formula	symmetry	functional	mean distance from the Al site to its 12 nearest neighbours [Å]
monoclinic Al1 Pd5	No. 12	r2SCAN meta-GGA	2.741